Calculated properties

| Compound | Space group | Case | Theory | Remark | Result |
|---|---|---|---|---|---|
| MgBeTe₂ | I4̄2d | Li incorporated on the Be sublattice | r²SCAN, against HSE06's band edges | - | acceptor transition level of the dopant relative to the valence-band maximum 0.45 eV; deepest defect level measured from the nearest band edge 0.45 eV |
| Pb₃NdAlTi₃O₁₂ | R3c | Sc incorporated on the Ti sublattice | a hydrogen-like model (on r²SCAN's band mass) | a hydrogen-like estimate; 4f levels left out | acceptor transition level of the dopant relative to the valence-band maximum 0.00 eV; deepest defect level measured from the nearest band edge 0.00 eV |
| GeS₂ | Ibam | Ga incorporated on the Ge sublattice | r²SCAN+rVV10, against HSE06's band edges | relaxed again to an a axis 7% longer than its try's | acceptor transition level of the dopant relative to the valence-band maximum 1.19 eV; deepest defect level measured from the nearest band edge 1.19 eV |
| (NH₄)₃CsSn₄Cl₁₂ | P1 | S incorporated on the Cl sublattice | r²SCAN+rVV10, against HSE06's band edges | - | acceptor transition level of the dopant relative to the valence-band maximum 0.85 eV; deepest defect level measured from the nearest band edge 0.85 eV |
| LiCu₂TaSe₄ | P4̄2m | Hf incorporated on the Ta sublattice | r²SCAN, against HSE06's band edges | - | acceptor transition level of the dopant relative to the valence-band maximum 0.15 eV; deepest defect level measured from the nearest band edge 0.15 eV |
| ZnBeS₂ | I4̄2d | P incorporated on the S sublattice | r²SCAN, against HSE06's band edges | - | acceptor transition level of the dopant relative to the valence-band maximum 1.34 eV; deepest defect level measured from the nearest band edge 1.34 eV |
| Ca₄CdO₅ | R3̄m | Na incorporated on the Ca sublattice | r²SCAN, against HSE06's band edges | - | acceptor transition level of the dopant relative to the valence-band maximum 0.70 eV; deepest defect level measured from the nearest band edge 0.70 eV |
| Cs2AgVS4 | Fddd | P on S's site | r²SCAN, against HSE06's band edges | - | acceptor transition level of the dopant relative to the valence-band maximum 1.57 eV; deepest defect level measured from the nearest band edge 0.84 eV |
| Sr₃GeS₄ | Pmn2₁ | P incorporated on the S sublattice | r²SCAN, against HSE06's band edges | - | acceptor transition level of the dopant relative to the valence-band maximum 0.86 eV; deepest defect level measured from the nearest band edge 0.86 eV |
| defect chalcopyrite CdAl2Se4 | I-4 | Be on Al's site | r²SCAN+rVV10, against HSE06's band edges | - | acceptor transition level of the dopant relative to the valence-band maximum 0.88 eV; deepest defect level measured from the nearest band edge 0.88 eV |
| MgCdTe₂ | I4̄2d | Li incorporated on the Mg sublattice | r²SCAN+rVV10, against HSE06's band edges | - | acceptor transition level of the dopant relative to the valence-band maximum 0.36 eV; deepest defect level measured from the nearest band edge 0.36 eV |
| zinc-blende MgSe | - | Li incorporated on the Mg sublattice | r²SCAN+rVV10, against HSE06's band edges | - | acceptor transition level of the dopant relative to the valence-band maximum 1.16 eV; deepest defect level measured from the nearest band edge 1.16 eV |
| LiAgZnGeS₄ | Pc | Ga incorporated on the Ge sublattice | r²SCAN, against HSE06's band edges | - | acceptor transition level of the dopant relative to the valence-band maximum 0.65 eV; deepest defect level measured from the nearest band edge 0.65 eV |
| KDySe₂ | R3̄m | As incorporated on the Se sublattice | r²SCAN, against HSE06's band edges | 4f levels left out | acceptor transition level of the dopant relative to the valence-band maximum 1.14 eV |
| BaSrO2 | P4/mmm | Na on Sr's site | r²SCAN, against HSE06's band edges | - | acceptor transition level of the dopant relative to the valence-band maximum 0.25 eV; deepest defect level measured from the nearest band edge 0.25 eV |
| Zn₃Ga₄Al₃Ge₃N₁₃ | P6₃ | C incorporated on the N sublattice | r²SCAN, against HSE06's band edges | - | acceptor transition level of the dopant relative to the valence-band maximum 0.51 eV; deepest defect level measured from the nearest band edge 0.51 eV |
| AgAlSeS | Pna2₁ | Be incorporated on the Al sublattice | r²SCAN+rVV10, against HSE06's band edges | - | acceptor transition level of the dopant relative to the valence-band maximum 0.56 eV; deepest defect level measured from the nearest band edge 0.56 eV |
| wurtzite MgTe | - | Li incorporated on the Mg sublattice | r²SCAN+rVV10, against HSE06's band edges | - | acceptor transition level of the dopant relative to the valence-band maximum 0.75 eV; deepest defect level measured from the nearest band edge 0.75 eV |
| LiAuGa2O4 | P-3m1 | Zn on Ga's site | a hydrogen-like model (on r²SCAN's band mass) | a hydrogen-like estimate | acceptor transition level of the dopant relative to the valence-band maximum 0.03 eV; deepest defect level measured from the nearest band edge 0.03 eV |
| YRh3O6 | P212121 | Sr on Y's site | r²SCAN, against HSE06's band edges | - | acceptor transition level of the dopant relative to the valence-band maximum 0.43 eV; deepest defect level measured from the nearest band edge 0.43 eV |
| NdAgTi₂O₆ | Pmc2₁ | Al incorporated on the Ti sublattice | r²SCAN, against HSE06's band edges | 4f levels left out | acceptor transition level of the dopant relative to the valence-band maximum 0.80 eV; deepest defect level measured from the nearest band edge 0.80 eV |
| TlLaMgTeO₆ | P4/nmm | Sb incorporated on the Te sublattice | r²SCAN+rVV10, against HSE06's band edges | - | acceptor transition level of the dopant relative to the valence-band maximum 0.53 eV; deepest defect level measured from the nearest band edge 0.53 eV |
| MgCdSiS₄ | I4̄ | Li incorporated on the Mg sublattice | r²SCAN+rVV10, against HSE06's band edges | - | acceptor transition level of the dopant relative to the valence-band maximum 0.91 eV; deepest defect level measured from the nearest band edge 0.91 eV |
| MgCdZn₂S₄ | P4̄m2 | P incorporated on the S sublattice | r²SCAN, against HSE06's band edges | - | acceptor transition level of the dopant relative to the valence-band maximum 1.35 eV; deepest defect level measured from the nearest band edge 1.35 eV |
| Ca₉Sb₂(BO₃)₃As | P6₃/mcm | N incorporated on the O sublattice | r²SCAN, against HSE06's band edges | - | acceptor transition level of the dopant relative to the valence-band maximum 0.66 eV; deepest defect level measured from the nearest band edge 0.66 eV |
| Zn₃(OH)₂S₂ | Fdd2 | Li incorporated on the Zn sublattice | r²SCAN+rVV10, against HSE06's band edges | - | acceptor transition level of the dopant relative to the valence-band maximum 0.74 eV; deepest defect level measured from the nearest band edge 0.74 eV |
| Ca₃MgCdO₅ | I4mm | Na incorporated on the Ca sublattice | r²SCAN, against HSE06's band edges | - | acceptor transition level of the dopant relative to the valence-band maximum 0.79 eV; deepest defect level measured from the nearest band edge 0.79 eV |
| WZ AlAs | - | Ge incorporated on the As sublattice | r²SCAN, against HSE06's band edges | - | acceptor transition level of the dopant relative to the valence-band maximum 0.26 eV; deepest defect level measured from the nearest band edge 0.26 eV |
| ZnGa₂GeN₄ | Pmn2₁ | Mg incorporated on the Ga sublattice | r²SCAN, against HSE06's band edges | - | acceptor transition level of the dopant relative to the valence-band maximum 0.31 eV; deepest defect level measured from the nearest band edge 0.31 eV |
| Ba₂SiS₄ | P2₁/m | K incorporated on the Ba sublattice | r²SCAN+rVV10, against HSE06's band edges | - | acceptor transition level of the dopant relative to the valence-band maximum 0.88 eV; deepest defect level measured from the nearest band edge 0.88 eV |
| SrAgSF | P4/nmm | Na incorporated on the Sr sublattice | a hydrogen-like model (on r²SCAN+rVV10's band mass) | a hydrogen-like estimate | acceptor transition level of the dopant relative to the valence-band maximum 0.06 eV; deepest defect level measured from the nearest band edge 0.06 eV |
| CdZn3S4 | I-42m | P on S's site | r²SCAN, against HSE06's band edges | - | acceptor transition level of the dopant relative to the valence-band maximum 1.12 eV; deepest defect level measured from the nearest band edge 1.12 eV |